Computed values

4H-SiC, oxygen incorporated on the carbon sublattice adjacent to phosphorus incorporated on the silicon sublattice (OC–PSi), 4H polytype, charge +2, spin 1/2, on the hexagonal site of C and the quasi-cubic site of Si, about Cs symmetry, nucleus: C with 4 Si at 1.87 to 1.90 Å, 4.57 Å from the atom with the most spin, mean of 2 alike by HSE → isotropic HFCC for ¹³C 12.7 MHz, dipolar ¹³C hyperfine coupling constant T (A∥ = a$_{iso}$ + 2T) 1.70 MHz, net spin within the atom's Voronoi cell 0.017 electrons, N$_s$↑ − N$_s$↓ in the atom's PAW sphere 0.002 electrons, p-projected spin magnetization within the atom's PAW sphere 0.009 electrons
C in Fd-3m, vacancy of C, charge -2, spin 1, about C3v symmetry, nucleus: C with 4 C at 1.53 to 1.55 Å, 2.44 Å from the atom with the most spin, mean of 3 alike by r²SCAN on HSE06 geometries (remark: in a test radical the isotropic part was over 25% off the all-electron value) → isotropic HFCC for ¹³C 15.2 MHz, dipolar ¹³C hyperfine coupling constant T (A∥ = a$_{iso}$ + 2T) 1.86 MHz